When the (101) surface of ZnTaReON3 in P-4m2 is calculated with r2SCAN (remark: may be polar), the surface energy is 1.86 J/m^2.
We ran r2SCAN+rVV10 on rock-salt CaTe in Fm-3m and found that its mass density is 4.35 g/cm³ and its cohesion energy is 4.29 eV atom⁻¹. Measurements on it find a density of 4.33 g/cm³ (B1) and a cohesive energy of 662 kJ/mol, or 3.43 eV per atom (heats of formation).
We ran r2SCAN on a (001) slab of tetragonal Ba8SnO6 in I4/mmm, tetragonal and found that its surface energy is 0.33 J/m^2.
We ran r2SCAN on tetragonal CeCo2Si2 in I4/mmm, tetragonal (NM calculation) and found that its heat of formation is -0.68 eV atom⁻¹.
We ran r2SCAN+rVV10 on ThTe2 in Pnma and found that its Te vacancy formation energy E_vac at the surface is 1.99 eV.
When Ir3O7 in P21/c is calculated with r2SCAN, the net magnetization is 0.00 μ_B/atom.
When La3AlC3 in Pmma is calculated with r2SCAN+rVV10, the heat of formation is -0.37 eV atom⁻¹.
When trigonal Al5Si4C4N5 in P3m1, trigonal is calculated with r2SCAN+rVV10, the shear modulus is 157 GPa and the tensile modulus is 379 GPa.
When a (01-12) slab of rhombohedral HfVO3 in R-3, rhombohedral is calculated with r2SCAN+U, the surface energy is 1.51 J/m^2.
We ran HSE06 on CaZnPbAs2 in P-3m1 and found that its theoretical direct band gap is 0.50 eV.
When orthorhombic La2SiSb in Cmcm, orthorhombic is calculated with r2SCAN, the atomic volume is 31.3 Å3/atom.
When rhombohedral TlDySe2 in R-3m, rhombohedral is calculated with r2SCAN+rVV10, the shear modulus is 27 GPa and the tensile modulus is 69 GPa.